Relaxed structures from a DFT study of the aqueous equilibrium [Ru(OH)4(H2O)2] + C2H4O2 ⇌ [Ru(C2H3O2)(OH)3(H2O)2] + H2O; ligand, in any protonation state: acetate

They can include metastable forms and fragments. Learned potentials proposed many of the starting structures.

A dissolved species (2 C, 10 H, 7 O and 1 Ru atoms, triplet), relaxed in B3LYP-D4 in a continuum of water:
20
pbc="F F F"
Ru 0.381 0.909 -0.396
O 0.21 -1.096 -0.259
C -0.388 -1.758 0.681
C -0.413 -3.25 0.473
O -0.925 -1.235 1.676
H -0.751 -3.764 1.381
H 0.582 -3.61 0.175
H -1.108 -3.475 -0.352
O 1.165 0.63 -2.124
O 0.648 2.989 -0.684
O 2.104 0.855 0.493
O -1.426 1.059 -1.079
O -0.474 1.283 1.518
H 1.258 -0.324 -2.292
H -0.052 3.537 -0.286
H 0.685 3.245 -1.623
H 2.025 0.938 1.458
H -1.481 0.824 -2.02
H -0.801 0.362 1.765
H -1.241 1.88 1.498

A dissolved species (2 C, 8 H, 6 O and 1 Ru atoms, triplet), relaxed in B3LYP-D4 in a continuum of water:
17
pbc="F F F"
Ru 0.389 -0.914 -0.275
O -0.91 0.729 -0.746
C -0.243 1.515 0.005
C -0.634 2.937 0.21
O 0.761 0.995 0.6
H 0.231 3.535 0.524
H -1.395 2.971 1.008
H -1.081 3.345 -0.707
O -0.449 -2.3 -1.292
O 1.733 -1.957 0.602
O 1.51 -0.428 -1.743
O -0.848 -1.342 1.407
H -0.937 -2.92 -0.723
H 2.605 -1.826 0.189
H -1.048 -2.279 1.572
H 2.013 -1.194 -2.071
H -1.696 -0.867 1.44

A dissolved species (2 C, 10 H, 7 O and 1 Ru atoms, triplet), relaxed in B3LYP-D4 in a continuum of water:
20
pbc="F F F"
Ru 0.109 0.95 -0.385
O -0.042 -1.059 -0.315
C -0.448 -1.769 0.692
C -0.414 -3.257 0.455
O -0.831 -1.293 1.777
H 0.63 -3.57 0.292
H -0.976 -3.499 -0.46
H -0.833 -3.798 1.311
O 0.875 0.729 -2.13
O 0.322 3.044 -0.628
O 1.823 0.899 0.524
O -1.705 1.103 -1.047
O -0.75 1.262 1.536
H 0.872 -0.214 -2.372
H 0.925 3.281 -1.355
H 0.666 3.498 0.161
H 2.558 0.696 -0.078
H -1.774 0.931 -2
H -0.179 1.75 2.152
H -0.828 0.315 1.869

A dissolved species (2 C, 10 H, 7 O and 1 Ru atoms, triplet), relaxed in B3LYP-D4 in a continuum of water:
20
pbc="F F F"
Ru -1.206 0.17 0.241
O 1.401 0.267 -1.775
C 1.593 -0.431 -0.756
C 2.906 -1.141 -0.54
O 0.714 -0.61 0.173
H 2.727 -2.227 -0.523
H 3.319 -0.862 0.441
H 3.622 -0.897 -1.334
O -0.259 1.808 1.276
O -1.879 -1.217 -0.863
O -0.926 1.32 -1.511
O -1.473 -0.8 1.872
O -2.886 1.096 0.508
H -0.783 2.151 2.022
H 0.614 1.58 1.641
H -1.958 -2.052 -0.372
H -1.579 1.163 -2.213
H -0.024 0.997 -1.831
H -0.614 -1.103 2.216
H -3.308 0.788 1.328

A dissolved species (2 C, 8 H, 6 O and 1 Ru atoms, singlet), relaxed in B3LYP-D4 in a continuum of water:
17
pbc="F F F"
Ru 1.223 0.15 0.346
O -0.722 0.487 -0.167
C -1.558 -0.381 -0.637
C -2.952 0.144 -0.88
O -1.27 -1.574 -0.857
H -2.925 1.179 -1.246
H -3.493 0.14 0.082
H -3.49 -0.502 -1.586
O 3.278 -0.028 0.902
O 0.797 0.642 2.081
O 1.257 -1.637 -0.103
O 1.707 1.415 -0.918
H 0.342 -1.859 -0.437
H 0.918 1.719 -1.409
H 3.449 0.249 1.819
H -0.164 0.802 2.163
H 3.603 -0.945 0.845

A dissolved species (2 C, 10 H, 7 O and 1 Ru atoms, singlet), relaxed in B3LYP-D4 in a continuum of water:
20
pbc="F F F"
Ru 0.145 0.769 -0.772
O -0.862 -0.056 0.8
C -0.642 -1.211 1.329
C -1.589 -1.589 2.442
O 0.262 -1.995 0.966
H -2.568 -1.837 2
H -1.216 -2.46 2.995
H -1.74 -0.739 3.124
O 1.099 1.716 -2.424
O 1.518 1.413 0.377
O 1.67 -0.884 -0.923
O -1.094 2.153 -0.718
O -0.696 -0.473 -1.937
H 1.262 -1.466 -0.212
H -1.746 2.003 -0.007
H 1.403 1.08 1.285
H 0.641 2.526 -2.711
H 2.01 1.994 -2.224
H -0.361 -0.378 -2.846
H 2.504 -0.563 -0.543

A dissolved species (2 C, 8 H, 6 O and 1 Ru atoms, singlet), relaxed in B3LYP-D4 in a continuum of water:
17
pbc="F F F"
Ru -1.155 0.177 -0.101
O 0.702 -0.292 0.614
C 1.786 -0.393 -0.079
C 3.033 -0.694 0.717
O 1.841 -0.228 -1.315
H 2.803 -1.3 1.604
H 3.458 0.264 1.059
H 3.779 -1.198 0.088
O -1.759 -1.443 0.567
O -1.085 1.693 0.969
O -3.151 0.582 -0.736
O -0.679 0.302 -1.876
H -1.927 2.186 0.942
H -1.013 -1.943 0.953
H 0.306 0.131 -1.908
H -3.199 1.233 -1.458
H -3.738 0.923 -0.039

A dissolved species (2 C, 8 H, 6 O and 1 Ru atoms, singlet), relaxed in B3LYP-D4 in a continuum of water:
17
pbc="F F F"
Ru 1.119 0.109 0.325
O -0.831 0.482 -0.162
C -1.665 -0.354 -0.685
C -3.057 0.184 -0.91
O -1.381 -1.537 -0.967
H -3.027 1.244 -1.196
H -3.613 0.106 0.039
H -3.581 -0.406 -1.672
O 3.183 -0.139 0.801
O 0.661 0.475 2.087
O 1.157 -1.641 -0.25
O 1.609 1.466 -0.838
H 0.234 -1.843 -0.578
H 0.816 1.824 -1.284
H 3.55 0.553 1.379
H 1.446 0.458 2.667
H 3.378 -0.982 1.246

A dissolved species with 12 outer waters (2 C, 32 H, 18 O and 1 Ru atoms, singlet), relaxed in B3LYP-D4 in a continuum of water:
53
pbc="F F F"
Ru -0.958 -1.209 -0.695
O -2.86 -0.545 -1.15
C -3.739 -1.139 -1.89
C -5.073 -0.441 -1.983
O -3.533 -2.222 -2.474
H -4.935 0.644 -2.092
H -5.619 -0.614 -1.041
H -5.666 -0.839 -2.816
O 0.972 -1.793 -0.126
O -1.423 -1.305 1.092
O -1.071 -2.733 -1.728
O -0.364 0.379 -1.475
H -1.991 -2.744 -2.127
H -1.122 0.859 -1.862
H 1.366 -1.195 0.563
H -2.337 -0.961 1.248
H 1.633 -1.842 -0.886
O -0.339 -0.287 3.449
H -0.725 0.598 3.256
H -0.66 -0.821 2.689
O 2.639 -1.959 -2.155
H 2.135 -2.623 -2.681
H 2.458 -1.087 -2.588
O 3.139 3.081 0.262
H 3.162 4.028 0.469
H 2.189 2.806 0.345
O 1.88 -0.15 1.793
H 2.751 0.258 2.021
H 1.316 -0.184 2.596
O -3.605 0.426 1.405
H -2.912 1.066 1.684
H -3.538 0.386 0.432
O 3.834 2.313 -2.286
H 3.608 2.655 -1.387
H 3.847 3.097 -2.856
O 1.928 0.493 -3.119
H 2.571 1.172 -2.8
H 1.152 0.555 -2.525
O -1.472 2.013 2.318
H -0.733 2.115 1.666
H -1.61 2.891 2.703
O 0.673 1.976 0.594
H 0.321 1.572 -0.226
H 1.103 1.204 1.046
O 4.228 1.225 2.023
H 4.431 1.633 2.878
H 3.925 1.968 1.448
O 0.945 -3.838 -3.269
H 0.686 -3.713 -4.194
H 0.192 -3.48 -2.743
O -1.311 -1.309 5.824
H -0.95 -0.941 4.983
H -0.535 -1.442 6.387

A dissolved species with 12 outer waters (2 C, 34 H, 19 O and 1 Ru atoms, triplet), relaxed in B3LYP-D4 in a continuum of water:
56
pbc="F F F"
Ru 0.257 0.304 -1.145
O 2.799 -0.151 -3.152
C 3.116 -0.234 -1.952
C 4.527 -0.558 -1.533
O 2.284 -0.052 -0.97
H 4.521 -1.41 -0.838
H 4.946 0.304 -0.991
H 5.153 -0.784 -2.405
O 0.736 2.266 -0.553
O 0.025 -1.434 -1.832
O 0.488 1.061 -3.096
O -0.04 -0.224 0.704
O -1.647 0.747 -1.255
H 1.012 2.376 0.416
H -0.006 2.895 -0.738
H -0.894 -1.805 -1.698
H -0.301 0.822 -3.651
H 1.309 0.603 -3.424
H 0.713 -0.713 1.099
H -2.113 0.478 -0.446
O -3.436 -0.036 2.86
H -2.624 0.531 2.864
H -3.541 -0.333 3.777
O -1.131 1.447 2.552
H -0.786 0.873 1.824
H -1.538 2.236 2.118
O -1.627 3.436 -1.142
H -1.829 2.487 -1.34
H -1.842 3.945 -1.938
O 1.782 -3.182 -0.631
H 1.146 -2.583 -1.094
H 1.386 -4.064 -0.69
O -2.289 3.721 1.5
H -3.251 3.687 1.607
H -2.14 3.709 0.526
O -2.098 -1.855 1.245
H -1.351 -1.238 1.016
H -2.699 -1.3 1.797
O 3.145 0.301 1.655
H 2.95 0.234 0.694
H 2.729 -0.518 1.997
O -2.408 -2.497 -1.375
H -3.097 -1.957 -1.791
H -2.457 -2.281 -0.409
O -0.517 -3.26 3.008
H -0.738 -2.975 3.908
H -1.166 -2.794 2.423
O 1.494 2.465 1.946
H 0.675 2.171 2.397
H 2.097 1.677 1.964
O -2.007 0.524 -3.949
H -2.138 0.51 -2.972
H -2.167 -0.386 -4.24
O 1.769 -2.107 1.923
H 1.812 -2.557 1.045
H 1.004 -2.521 2.386
